First-principles data

Al2SeS (P-6m2), neutral S interstitial, 72-atom cell, from the pure elements by PBE+D3 (remark: doubtful: it includes the strain energy of another functional's geometry) => formation energy -0.98 eV
ordered Ba<sub>0.8</sub>Sr<sub>0.2</sub> (I4/m) by PBE => bulk modulus 18 GPa
CdZnTe2 (R3m), (11-20) surface, 9.0 Å film by PBE0@PBE => ionization potential 6.13 eV
α-bismuth by optB86b-vdW (remark: doubtful) => density of states within about 0.2 eV of the Fermi level 0.054 states/eV per atom